Crystal & Theory & Remark & Energy change on exchange with a surface atom [eV] \\
\hline
copper adatom on zinc (0001) & r²SCAN+rVV10 & - & -0.938 \\
single Co adatom on Ta(110) with Au in a quarter of its top layer & r²SCAN+rVV10 & the added element's arrangement is assumed & -0.659 \\
single W adatom on Cu(100) with Ru in a quarter of its top layer & PBEsol & a lower site may have been missed; the adatom is metastable, as it's lower once it enters or rearranges the surface; the added element's arrangement is assumed & -1.707 \\